FeBaSi₃ (space group I4mm), (100) face, 8.5 Å thick film
functional: HSE06
remark: doubtful
work function Φ: 3.19 eV

CeRu4Sn6 (space group I-42m), (001) surface, 14.6 Å film
functional: r²SCAN
work function Φ: 4.74 eV

In₂CuAg₂Au₃ (space group Cm), (010) face, 7.5 Å thick film
functional: HSE06
work function Φ: 4.27 eV

RuMnTa₂ (space group P4/mmm), (110) face, 6.5 Å thick film
functional: r²SCAN
remark: doubtful
work function Φ: 4.60 eV

Mo₂WO₈ (space group P3̄m1), two-dimensional (2D) nanosheet, 2 ML
functional: LDA
work function Φ: 6.10 eV

Ta4Ga2C, (100) film, about 7 Å thick (on the ordered crystal's own axes), with Zr for the outermost Ta
functional: rMS-RPBEl
work function Φ: 3.69 eV

FeHf₄, (100)-oriented slab, ca. 12 Å thick, outermost hafnium exchanged for zirconium
functional: PBEsol
work function Φ: 3.60 eV

MgScGa (space group P63/mmc), (10-10) surface, 16.4 Å film
functional: r²SCAN
work function Φ: 3.84 eV